DFT results

forsterite (Mg2SiO4) (Pnma, no. 62) was studied in r2SCAN, where its mean longitudinal polar phonon equals 85 meV.

NbCuF6 (R-3, no. 148) was studied in r2SCAN, where its mean longitudinal polar phonon equals 38 meV.

Within r2SCAN+rVV10 and r2SCAN, AlAgTeS (Cc, no. 9) is found to have a mean longitudinal polar phonon of 36 meV.

Within r2SCAN, YCuOTe (P4/nmm) is found to have a mean longitudinal polar phonon of 34 meV.

Within r2SCAN+rVV10 and r2SCAN, LaSrPS (R3m, no. 160) is found to have a mean longitudinal polar phonon of 36 meV.

Within r2SCAN, α-VAg3O4 is found to have a mean longitudinal polar phonon of 34 meV.

Al2Ga3P3S3 (Pmm2, no. 25) was studied in r2SCAN, where its mean longitudinal polar phonon equals 44 meV.

Within r2SCAN+rVV10 and r2SCAN, beta-WCl6 is found to have a mean longitudinal polar phonon of 36 meV.